Computed values

formula & case & theory & distance between the Mo-Mo neighbours that the load stretches most (at 0% strain) [Å] & radius of the largest void, to the nearest nucleus (at 0% strain) [Å] \\
\hline
Σ5 (310)[001] symmetric tilt grain boundary in bcc Mo & pulled along its normal at 0 K with the lateral lattice held, 52-site bicrystal 5.2 Å across at its narrowest with boundaries 13 Å apart, 450 eV cutoff, strain counted from the clean bicrystal's length & r²SCAN & 2.53 & 2.2 \\